First-principles data

Compound  Space group  System  Method  Remark  Result  lab value
RbPbBr3  Pnma, no. 62  -  optB86b-vdW  -  calculated electronic band gap 2.77 eV  -
PdAu2Zn  I-4m2, no. 119  -  BEEF-vdW  -  resistivity–mean free path product in the basal plane 14.43 10⁻¹⁶ Ω m²; ρ × λ parallel to the c axis 7.849 10⁻¹⁶ Ω m²  -
kesterite Li2CuPS4  -  -  TASK  doubtful  reciprocal of the direction-averaged inverse hole effective mass 1.968 m0  -
AlN  F-43m  +1.5% uniaxial strain along [111], other dimensions held  GW (G0W0 from HSE06)  -  calculated electronic band gap 5.28 eV  unstrained AlN (zincblende, F-43m): band gap 5.34 eV
Sn2Ge2S2TeSe  Pm  -  r2SCAN meta-GGA  doubtful: it includes the strain energy of another functional's geometry  ΔE_f -0.29 eV/atom  -
Si5CGe4  I-4m2  +2.4% shear strain between [110] and [001]  DFT (PBEsol)  -  softest optical mode frequency at q = 0 (negative if unstable) 72.40 cm^-1  -
CsKPdI3Cl  Pm, no. 6  -  r2SCAN+rVV10  -  calculated electronic band gap 1.27 eV  -
SrCuTeF  P4/nmm, no. 129  +2.4% uniaxial strain along [100]  r2SCAN meta-GGA  without LO-TO splitting  ω_max(Γ) 270 cm^-1  -
TaCuGe2  P4/mmm, no. 123  -  DFT (PBEsol)  -  softest optical mode frequency at q = 0 (negative if unstable) 110.3 cm^-1  -
Ga4N3As  Pmm2  -  PET-OMat-S (machine-learned potential)  -  ΔE_f -0.26 eV/atom  -
Ru3Rh  Pmm2, no. 25  -  HSE06 hybrid DFT  -  calculated electronic band gap 0.00 eV  -
B12SiC  R3m, no. 160  -  DFT-LDA  -  density of electronic states g(E) within roughly 0.4 eV on either side of the Fermi level 0.214 states/eV per atom  -
CaRu2GeAs  I4mm  +1% biaxial strain in the (100) plane, other dimensions held  DFT (PBEsol)  -  density of electronic states g(E) within roughly 0.2 eV on either side of the Fermi level 0.551 states/eV per atom; energy relative to the unstrained structure 2.858 meV per atom; half-trace of the in-plane stress tensor (compression negative) 2.534 GPa  -
YSeF  Pnma, no. 62  -  r2SCAN meta-GGA  doubtful  static ε_r 12.1  -
FeAuNi  I4mm, no. 107  -  SCAN+rVV10  -  cell volume per atom 13.0 Å³ per atom  -
Mg2CdO3  P-3m1, no. 164  at 6 GPa  evGW0@PBEsol  -  calculated electronic band gap 4.16 eV  -